ordered K0.5Li0.5NbO3 (No. 146) by AM05 (remark: doubtful: the cell and its end members may not have kept one structure) → energy relative to the composition-weighted average of LiNbO3 and KNbO3 in their R3c forms 44.51 meV/atom